DFT results

amorphous oxide of In and Zn in the atomic ratio 1:3, O atom (bonded to 1 In and 3 Zn; 3.24 Å from the defect) at an O vacancy holding two H (charge 0; as two H on metals; the missing O was bonded to 4 Zn; nearest metals Zn at 1.7 Å, Zn at 2.0 Å, Zn at 2.5 Å, Zn at 3.1 Å and Zn at 3.4 Å) by r²SCAN (remark: not checked against measurements; a learned potential made the glass; includes a lasting rearrangement of the glass; with the core hole its sign may differ) -> initial-state O 1s binding-energy shift (relative to its element's mean in the defect-free film) 0.46 eV, initial-state O 1s binding-energy shift (relative to the same atom without the defect) -0.02 eV
polar orthorhombic (Pca21) Hf0.5Zr0.5O2 with Sr on 6.25% of the cation sites and compensating vacancies on 3.12% of the O sites, clamped to the polar phase's (001) plane at +2% biaxial strain, in its own lowest orientation, one quasi-random Hf15Zr15Sr2O62 cell by r²SCAN (remark: not checked against measurements) -> theoretical band gap (counting any defect levels) 4.06 eV
HfO2 (space group Pca21), C on O's site next to Mg on Hf's site, charge +1, at a 3-fold site of O, C1 symmetry by r²SCAN -> mean distance from C to 2 O neighbours (for the defect's C) 1.408 Å, net spin moment 1 μB
NH2(ads) on Ru(10-15) with an initial acetylacetonate coverage of 1.8 per nm², 1.69 nm² cell, acac: acetylacetonate by rev-vdW-DF2 -> net Bader charge on the adsorbate -0.32 e, work function change on adsorption 0.24 eV, highest harmonic wavenumber of the adsorbate 3429 cm-1
α-quartz SiO2, aluminum at the silicon position adjacent to carbon at the silicon position (AlSi–CSi), most stable geometry for each charge state by HSE (remark: the supercell may bias an open shell's anisotropy; not checked against measurements) -> transition level above the valence band top at a hydrostatic volume change of -1.5% (+1/0) 0.451 eV, transition level above the valence band top at a hydrostatic volume change of +1.5% (+1/0) 0.428 eV, transition level above the valence band top at -2% biaxial strain in the (001) plane (+1/0) 0.488 eV, transition level above the valence band top at +2% biaxial strain in the (001) plane (+1/0) 0.378 eV, transition level above the valence band top at -1% strain under uniaxial stress along [100] in the most favourable orientation (+1/0) 0.454 eV, transition level above the valence band top at +1% strain under uniaxial stress along [100] in the most favourable orientation (+1/0) 0.426 eV
Cu at the Σ3 (112)[1-10] coherent twin boundary in bcc W, on W sites, solute coverage 2.71 atoms/nm² by r²SCAN -> shortest Cu-W distance 2.68 Å, Bader charge of the Cu solute -0.29 e, expansion normal to the boundary, relative to the clean one -0.07 Å
cubic Cu (space group Fm-3m, #225), bromine interstitial defect (Br_i), another low-energy configuration, Br with 7 neighboring Cu, 1.57 Å from the closest Cu site of the perfect crystal by r²SCAN -> vibrational energy ħω of Br in the fixed host (lowest of three modes) 23 meV, vibrational energy ħω of Br in the fixed host (middle of three modes) 27 meV, vibrational energy ħω of Br in the fixed host (highest of three modes) 27 meV
a free-standing (101) film of 6 cation layers cut from tetragonal (P42/nmc) ZrO2, indexed on a 3.6 × 3.6 × 5.2 Å cell, with 2 H2O taken up on each face, doped with 1 Ti for Zr per 45 Å² cell, dopants in the outermost cation layer by PBEsol on r2SCAN+rVV10 geometries (remark: not checked against measurements) -> solution energy (taking up rutile TiO2 and giving off monoclinic ZrO2) -0.223 eV per Ti
hexagonal Pd2Si (space group P-62m, #189), boron diffusing interstitially by RPBE on rescaled r2SCAN geometries (remark: not checked against measurements) -> migration barrier for diffusion in three dimensions (without zero-point energy) 1.10 eV, migration barrier for diffusion in three dimensions (with zero-point energy from r2SCAN) 1.10 eV
gas-phase dissociative ionization e⁻ + B(NMe2)2 → B(NMe2) + NMe2⁺ (rearranged) + 2 e⁻ by B2GP-PLYP-D3(BJ)//ωB97X-D3(BJ) (remark: not checked against measurements) -> thermochemical threshold energy at 0 K 9.07 eV
amorphous hydrogenated silicon carbonitride (a-SiCN:H) containing 21 at.% hydrogen (Si46N32C26H28 model), reaction Si-C + H2 → Si-H + H-C of one molecule with one Si-C bond, at a representative 1.96 Å Si–C bond, with the attacked Si coordinated by 3 N and 1 C, and the leaving C by 4 Si at 111°, 122° and 127° to that bond by r2SCAN+rVV10 (remark: this method missed its lab check on reaction energies; the glass is a bond-switching model; this glass's gap and easiest reactions may be those of defects) -> free energy of reaction (each gas at 1 bar, 25 °C) 1.65 eV, free energy of reaction (each gas at 1 bar, 400 °C) 2.17 eV, free energy of reaction (each gas at 1 bar, 900 °C) 2.89 eV
near-interface Ga dangling bond with three N back-bonds at SiO2 on both polar faces of GaN, 0.7 Å into the GaN from interface 1, the Ga face, (0001), of GaN against SiO2, total charge 0, reaction: Ga• + HCl → Ga-Cl + H by HISS (remark: one path at one site in one model; the released atom ends up bonded, not free; an end point may not be fully relaxed; the climb out of an intermediate well exceeds this barrier; more than one step, with one saddle converged; not checked against measurements) -> reverse barrier 0.39 eV
CoSi2(111) (bare, Si-Co-Si termination), C atom (bonded to 3 H and C; one of 3 alike) of intact adsorbed tBuNH2, surface coverage 0.91 nm⁻² by r2SCAN ΔSCF on r2SCAN+rVV10 geometries (remark: not checked against measurements; the hole is probably overscreened in this small cell) -> core-level C 1s binding-energy shift (relative to C bonded to 3 H and C in gaseous tBuNH2, after adding the adsorbate-free surface's work function) -0.09 eV
HfO2/SiO2/strained-Si0.75Ge0.25(001) stack (Si in-plane lattice parameter), Si atom (bonded to 2 Si at 2.35 to 2.37 Å, 1 Ge at 2.39 Å and 1 Sb at 2.56 Å; bonded to the added Sb; 1.8 Å into the Si0.75Ge0.25 from the Si0.75Ge0.25/SiO2 interface at the channel's upper face) at a Si dangling bond (backed by one Ge, one O and one Si) with Sb in place of the Si (charge 0; 0.3 Å into the Si0.75Ge0.25 from the Si0.75Ge0.25/SiO2 interface at the channel's upper face) in a stack by r2SCAN ΔSCF on HSE06 geometries (remark: atoms' shifts narrowly missed their lab check; one small model of the interface; the alloy is an ordered stand-in; the frozen core made Si's shifts 12% too large in test molecules) -> core-level Si 2p binding-energy shift (relative to the same atom without the defect) 0.04 eV
gas-phase dissociative ionization e⁻ + AlCl2(iPr-amd) → AlCl2⁺ + iPr-amd + 2 e⁻, iPr-amd: N,N'-diisopropylacetamidinato by ωB97M-V//ωB97X-D3(BJ) (remark: not checked against measurements) -> thermochemical threshold energy at 0 K 13.25 eV
(11-20) face of 4H-SiC, initially bare, after uptake of 22.4 F per square nanometre, reaction HF(g) → F(surface) + 1/2 H2(g), lateral cell area of 1.07 nm² by HSE06//r2SCAN+rVV10 (remark: r2SCAN+rVV10 missed its lab check on metals; a rebuilt layer, which a real surface needn't reach) -> mean reaction energy (from zero up to this coverage) -1.14 eV